Calculations on interstitial H at the coincidence interface of B20 CoSi(001) with N-terminated TiN(111) (one solute atom per 1.15 nm², matched at 6:15 surface cells, rotated by 0°, TiN strained by 1.5% and -2.4%) with PBEsol (remark: not checked against measurements; an idealized interface, with no sites tried inside the TiN; the interface was relaxed in a higher electronic state) yield a minimum segregation energy over all sites, referenced to an interstitial site in bulk CoSi (negative = attractive) of -0.81 eV.
With r2SCAN, we obtain for interstitial C at the coincidence interface of B20 CoSi(001) with Ta-terminated WC-type TaN(0001) (one solute atom per 1.54 nm², matched at 8:21 surface cells, rotated by 0°, TaN strained by -0.5% and -1.5%) (remark: not checked against measurements; an idealized interface, with no sites tried inside the TaN; the host has moments that may be an artifact; the interface was relaxed in a higher electronic state) a minimum segregation energy over all sites, referenced to an interstitial site in bulk CoSi (negative = attractive) of -3.79 eV.
With PBEsol, we obtain for interstitial C at the coincidence interface of B20 CoSi(001) with O-terminated α-quartz SiO2(0001) (one solute atom per 1.54 nm², matched at 8:7 surface cells, rotated by 0°, SiO2 strained by 2.9% and 1.8%) (remark: not checked against measurements; an idealized interface, with no sites tried inside the SiO2; the partner has distorted; the host has moments that may be an artifact; the interface was relaxed in a higher electronic state) a minimum segregation energy over all sites, referenced to an interstitial site in bulk CoSi (negative = attractive) of -4.15 eV.
With RPBE, we obtain for interstitial O at the coincidence interface of B20 CoSi(001) with Ti(0001) (1 solute per 1.15 nm², 6:15 surface unit cell match, twist angle 0°, Ti strain 3.4% and -0.5%) (remark: not checked against measurements; an idealized interface, with no sites tried inside the Ti; the partner has distorted; the interface was relaxed in a higher electronic state) a minimum segregation energy over all sites, referenced to an interstitial site in bulk CoSi (negative = attractive) of -5.70 eV.
Calculations on interstitial H at the coincidence interface of B20 CoSi(001) with Ru(0001) (lowest-energy interstitial site, 1 solute atom per 0.96 nm², 5:15 surface-cell match, 11.6° rotation, Ru strains of 2.5% and -1.4%) with r2SCAN (remark: not checked against measurements; an idealized interface, with no sites tried inside the Ru; the host has moments that may be an artifact; the interface was relaxed in a higher electronic state) yield a segregation energy relative to an interstitial site in bulk CoSi (negative = favourable) of -0.75 eV.